DFT results

| compound | system | theory | remark | decadic logarithm of the uptake rate ratio r(W(110))/r(Si<sub>3</sub>N<sub>4</sub>) at 150 °C | decadic logarithm of the uptake rate ratio r(W(110))/r(Si<sub>3</sub>N<sub>4</sub>) at 250 °C | decadic logarithm of the uptake rate ratio r(W(110))/r(Si<sub>3</sub>N<sub>4</sub>) at 350 °C |
|---|---|---|---|---|---|---|
| uncovered W(110) vs. NH<sub>2</sub>/NH-terminated amorphous Si<sub>3</sub>N<sub>4</sub> (4.3 and 4.3 per nm² respectively) | initial uptake of tetrakis(ethylmethylamido)hafnium after the inhibitor butanal (100 Pa; a layer with a one-molecule gap in each cell wherever it stays), at 10 Pa precursor | transition-state theory on r2SCAN+rVV10 (no better than guessing on published processes) | this method missed its lab check on sticking probabilities; first steps on ideal surfaces, not a film's selectivity; one patch of a glass that a learned potential made; the slab has a lower form; this approach missed its lab check on selectivity; uptake on W(110) may be too high | -6.3 | -5.8 | -5.2 |